Calculated properties

With HSE06, we obtain for a BaCu2Se2(010) slab in #62 (slab thickness = 8.3 Å) an E_surf of 0.51 J m⁻².
With PBEsol, we obtain for a neutral V_Ga center (5-fold site) in Sc3Cu6Ga5 in #12 (vs. pure elements, 28 atoms/cell) a formation energy of 1.99 eV.
Calculations on a FeNiSe4(001) slab in #14 (slab thickness = 11.5 Å) with r2SCAN (remark: doubtful) yield a DOS near EF (about ±0.2 eV) of 0.354 states/eV per atom, a spin polarisation near the Fermi level of 32.22 % and a highest spin moment of any atom of 1.877 Bohr magnetons.
With LDA, we obtain for a Pt2In3(10-10) slab in #164 (slab thickness = 7.9 Å) (remark: doubtful: it includes the strain energy of another functional's geometry) an E_surf of 1.55 J m⁻².
With HISS, we obtain for an In4GaP2As3(100) slab in #5 (slab thickness = 9.3 Å) a calculated band-gap energy of 1.60 eV.
Calculations on an atomically thin sheet of MoVSe2Te2 in #6 (2 ML) with r²SCAN+rVV10 (remark: doubtful) yield a work function φ of 5.28 eV.
Calculations on a neutral V_Nb center in NbW7 in #166 (cell size N_atoms = 32) with PBEsol yield a DOS near EF (about ±0.4 eV) of 0.488 states/eV per atom.
Calculations on a F_O center in LiNO3 in #15 (1 of 18 replaced) with SevenNet-0 (machine-learned potential) yield a ΔE_sub of -0.29 eV.
With PBEsol+DMFT, we obtain for As substituting for O (next to 1 Fe) in K2NaFeO3 in Cmme (1 in 12) a maximum PM-phase persistent d-shell moment of 4.647 Bohr magnetons and a largest equal-time local magnetic moment of any d shell of 4.679 Bohr magnetons.
Calculations on a neutral I_Te center in K2TeBr4I2 in #12 (vs. pure elements, 36 atoms/cell) with r2SCAN yield a formation energy of 2.54 eV.
With PBEsol, we obtain for a (101) film of HfTiSi (about 10 Å thick (on the ordered crystal's own axes)) a lattice parameter a of 3.724 Å, a unit-cell parameter b of 8.140 Å, an average nearest-neighbour interatomic distance of 2.632 Å and a separation of the outermost nuclei along the surface normal of 8.563 Å.
Calculations on Fr2SnI4 in #139 with PET-MAD-S 1.6+D3(BJ) (machine-learned potential) yield a bulk modulus B0 of 14 GPa.
Calculations on a Ga_Zn center in ZnGeO3 in #62 (1 of 8 replaced) with HSE06 yield a calculated largest gap near EF of 3.431 eV and a calculated electronic gap between occupied and empty levels of 0.000 eV.
Experiment gives TiN (phase not stated) a band gap of 0 eV (metallic, no gap). With LDA, we obtain for TiN in #189 a calculated band-gap energy of 0.00 eV.
With HSE06, we obtain for an In_Ag center in Ta8Ag in #139 (1 of 5 replaced) a ΔE_sub of -0.80 eV.
With MACE-MPA-0 (machine-learned potential), we obtain for KYSiSe2S2 in #4 a polycrystalline transverse sound velocity of 1.919 km/s and a ΘD (elastic) of 210.9 K.
Calculations on an Ag5Cu4(10-11) slab in #164 (slab thickness = 9.5 Å) with r²SCAN+SOC yield a work function φ of 4.27 eV.
Calculations on Hf2TiV2S10 in #164 with PBEsol+DMFT yield a maximum PM-phase persistent d-shell moment of 0.838 Bohr magnetons and a largest equal-time local magnetic moment of any d shell of 1.899 Bohr magnetons.
With HSE06, we obtain for a neutral Ni_Ga center (12-fold site) in UNiGa5 in #123 (cell size N_atoms = 28) (remark: not the ground state) a DOS near EF (about ±0.4 eV) of 0.315 states/eV per atom, a spin polarisation near the Fermi level of -7.16 % and a highest spin moment of any atom of 1.986 Bohr magnetons.
With PBEsol, we obtain for a neutral W vacancy in TiTaWRu in P4mm (32-atom cell) a DOS near EF (about ±0.4 eV) of 0.675 states/eV per atom.
Calculations on In7RuSb8 in P-4m2 (far pair) with optB88-vdW yield a calculated electronic gap between occupied and empty levels of 0.000 eV.
With MS2, we obtain for Nb3Se2 in #139 a DOS near EF (about ±0.4 eV) of 0.513 states/eV per atom.
Calculations on a neutral V_Ni center (site 5 of 7) in Cr2Ni13 in #2 (cell size N_atoms = 30) with PBEsol (remark: doubtful) yield a DOS near EF (about ±0.4 eV) of 1.564 states/eV per atom, a spin polarisation near the Fermi level of 0.10 %, a net magnetic moment of the simulation cell (spin only) of 0.339 Bohr magnetons and a highest spin moment of any atom of 0.847 Bohr magnetons.
Calculations on a neutral O vacancy in Y2LuAlO6 in R-3 (30-atom cell) with ωB97X (remark: doubtful) yield a calculated largest gap near EF of 6.605 eV.
Calculations on a neutral Vac_Si center (site 3 of 3) in VNi2Si3 in #115 (cell size N_atoms = 24) with PBEsol yield an average displacement of first-nearest-neighbor atoms away from the defect site of 0.062 Å and a largest displacement of a host atom of 0.118 Å.
With HSE06, we obtain for a Ca4Mg(101) slab in #87 (slab thickness = 11.1 Å) a calculated band-gap energy of 0.00 eV.
Calculations on a Sc4RhGa3(110) slab in #123 (slab thickness = 11.6 Å) with optB88-vdW (remark: doubtful: it includes the strain energy of another functional's geometry) yield an E_surf of 1.37 J m⁻².
Calculations on the (100) surface of TiTaCu in P4/nmm (4.8 Å film) with HSEsol yield a calculated band-gap energy of 0.00 eV.
With HSEsol, we obtain for a CdHg4Se3Te2(100) slab in #44 (slab thickness = 8.9 Å) a calculated band-gap energy of 1.22 eV.
With SOGGA, we obtain for GaSn7Si6Ge10 in P1 (close pair) (remark: doubtful) a DOS near EF (about ±0.4 eV) of 0.132 states/eV per atom.
Calculations on a Ni3CuAl2(110) slab in #123 (slab thickness = 8.2 Å) with v2-sregTM yield a DOS near EF (about ±0.2 eV) of 0.513 states/eV per atom.
Calculations on Ni substituting for Al (site 3 of 3) in FeAl6 in Cmcm (1 in 24) with TM (remark: doubtful: it includes the strain energy of another functional's geometry) yield a ΔE_sub of -0.17 eV.